Calculated properties

Task: estimate the B1WC result for rhombohedral KNaLiLaI6 (R3).
Answer: mean atomic volume 40.0 Å3/atom

Q: What does DFT (r2SCAN) give for Ta5WRu6 (Immm)?
A: The mean atomic volume is 15.6 Å3/atom.

Task: estimate the PET-OMAD-S (machine-learned potential) result for In5Te2SeS2 (R-3m).
Answer: mean atomic volume 25.2 Å3/atom

Q: What does PET-OMAD-S (machine-learned potential) give for monoclinic Ag2SiTe3 (P21/c)?
A: The mean atomic volume is 27.7 Å3/atom.

Q: What does r2SCAN-L give for monoclinic K2SnSeTe (P21/m)?
A: The mean atomic volume is 39.1 Å3/atom.

Task: estimate the GFN1-xTB (tight binding) result for zinc-blende GeC (F-43m).
Answer: mean atomic volume 12.4 Å3/atom

Q: What does PET-MAD-S 1.6 (machine-learned potential) give for Nb2Sn3Pb (Fdd2)?
A: The mean atomic volume is 22.9 Å3/atom.

Task: estimate the DFT-PBEsol result for tetragonal Sc3Ir2Sn (P4/mmm).
Answer: mean atomic volume 18.3 Å3/atom

Q: What does SevenNet-0 (machine-learned potential) give for orthorhombic W2NbGe2Si4 (Fmm2)?
A: The mean atomic volume is 14.7 Å3/atom.

Task: estimate the MACE-MPA-0 (machine-learned potential) result for cubic Cr4SnS8 (F-43m).
Answer: mean atomic volume 20.0 Å3/atom

Q: What does DFT-PBEsol give for monoclinic InSbTe4 (C2/m)?
A: The mean atomic volume is 30.0 Å3/atom.

Task: estimate the MACE-MPA-0+D3(BJ) (machine-learned potential) result for tetragonal Nb4Ir4Ga2BiSb (I-4).
Answer: mean atomic volume 19.3 Å3/atom

Task: estimate the MACE-MPA-0 (machine-learned potential) result for Li2WPd9 (P4/mmm).
Answer: mean atomic volume 15.0 Å3/atom

Q: What does DFT-PBEsol give for hexagonal IrPd5 (P-6m2)?
A: The mean atomic volume is 14.5 Å3/atom.

Q: What does DFT-PBEsol give for hexagonal CaSb (P63/mmc)?
A: The mean atomic volume is 31.5 Å3/atom.

Q: What does DFT-PBEsol give for tetragonal Ag5Cu3 (I4mm)?
A: The mean atomic volume is 14.7 Å3/atom.

Q: What does DFT-PBEsol give for tetragonal Zr4HF3 (I-42m)?
A: The mean atomic volume is 15.0 Å3/atom.

Task: estimate the DFT (r2SCAN) result for cubic NaCrF6 (Fm-3m).
Answer: mean atomic volume 16.4 Å3/atom

Q: What does MACE-MPA-0 (machine-learned potential) give for hexagonal LuCuIn (P-62m)?
A: The mean atomic volume is 20.3 Å3/atom.

Task: estimate the DFT (r2SCAN) result for cubic Rb2ReBr6 (Fm-3m) (remark: not the ground state).
Answer: mean atomic volume 33.0 Å3/atom

Q: What does DFT (r2SCAN) give for ZnCdAc4O8 (Cmmm)?
A: The mean atomic volume is 15.8 Å3/atom.

Task: estimate the DFT-PBEsol result for CrSi2-type VGe2.
Answer: mean atomic volume 14.3 Å3/atom

Task: estimate the DFT (r2SCAN) result for rhombohedral ZnReF6 (R-3).
Answer: mean atomic volume 13.0 Å3/atom

Task: estimate the PET-OMat-S (machine-learned potential) result for CrFe3Co4 (Fmm2).
Answer: mean atomic volume 10.8 Å3/atom